According to SevenNet-l3i5 (machine-learned potential), a Sr$_\text{In}$ (q = 0) center (site 3 of 4) in SrMg$_2$In$_9$ in P4/mmm (pure-element reservoirs, 24-atom supercell) has an E$_f$ of -0.9 eV.

According to HSE, a Va$_\text{Hf}$ (q = 0) center in Hf$_2$TaNbC$_4$ in R$\bar{3}$m (pure-element reservoirs, 32-atom supercell) (remark: doubtful: it includes the strain energy of another functional's geometry) has an E$_f$ of 7.0 eV.

According to HSE06+D3(BJ), a Va$_\text{S}$ (q = 0) center (site 6 of 8) in V$_2$WMoS$_8$ in P3m1 (pure-element reservoirs, 36-atom supercell) (remark: doubtful: it includes the strain energy of another functional's geometry) has an E$_f$ of 4.0 eV.

According to GGA-PBEsol, a neutral As vacancy (site 3 of 4) in InAlAsSb in Cm (32-atom cell, from the pure elements) has an E$_f$ of 2.7 eV.

At the SevenNet-l3i5 (machine-learned potential) level, a neutral Pb vacancy in PbHfO3 in Ima2 (30-atom cell, from the pure elements) shows an E$_f$ of 3.1 eV.

According to MS1, a Va$_\text{Hf}$ (q = 0) center (site 2 of 2) in Hf$_2$GaC in R3m (pure-element reservoirs, 28-atom supercell) (remark: doubtful: it includes the strain energy of another functional's geometry) has an E$_f$ of 5.1 eV.

According to GGA-PBEsol, a neutral Pd vacancy in Ca2Pd2Cu4P5 in I4/mmm (26-atom cell, from the pure elements) has an E$_f$ of 0.9 eV.

According to r²SCAN, a Va$_\text{Zn}$ (q = 0) center (site 2 of 2) in MgSnZn$_2$O$_4$ in Cm (pure-element reservoirs, 32-atom supercell) has an E$_f$ of 0.6 eV.

At the MS2 level, a Cu$_\text{As}$ (q = 0) center in K$_3$Cu$_3$As$_2$ in R$\bar{3}$m (pure-element reservoirs, 32-atom supercell) (remark: doubtful: it includes the strain energy of another functional's geometry) shows an E$_f$ of 3.4 eV.

According to r2SCAN+D3(BJ), a neutral sodium vacancy (site 2 of 2) in Na2InBiI6 in No. 146 (40-atom cell, from the pure elements) has an E$_f$ of 2.9 eV.

At the PET-OMAD-S (machine-learned potential) level, a Va$_\text{Se}$ (q = 0) center (site 3 of 3) in Ga$_8$Te$_4$Se$_3$S in P1 (pure-element reservoirs, 32-atom supercell) (remark: doubtful: it includes the strain energy of another functional's geometry) shows an E$_f$ of 2.8 eV.

According to HSE, a Va$_\text{Ca}$ (q = 0) center (14-fold site) in Ca$_3$PdAg$_2$ in P4/mmm (pure-element reservoirs, 24-atom supercell) (remark: doubtful: it includes the strain energy of another functional's geometry) has an E$_f$ of 1.2 eV.

At the SCAN+rVV10 level, a Va$_\text{Se}$ (q = 0) center (site 6 of 8) in Ta$_2$Sn$_3$S$_2$Se$_8$ in P3m1 (pure-element reservoirs, 45-atom supercell) (remark: doubtful: it includes the strain energy of another functional's geometry) shows an E$_f$ of 1.4 eV.

According to r2SCAN+rVV10, a neutral Se vacancy (site 2 of 4) in Se in P212121 (32-atom cell, from the pure elements) (remark: doubtful: it includes the strain energy of another functional's geometry) has an E$_f$ of 0.2 eV.

At the SevenNet-0 (machine-learned potential) level, a neutral Zn vacancy in TaFe4Zn in F-43m (24-atom cell, from the pure elements) shows an E$_f$ of 1.9 eV.

At the r²SCAN level, a W$_\text{Hf}$ (q = 0) center in HfWC in P31m (pure-element reservoirs, 27-atom supercell) shows an E$_f$ of 0.9 eV.